{"compound": "RePd5", "space_group": "Cmmm, orthorhombic", "method": "MACE-MPA-0 (machine-learned potential)", "bulk modulus [GPa]": 192}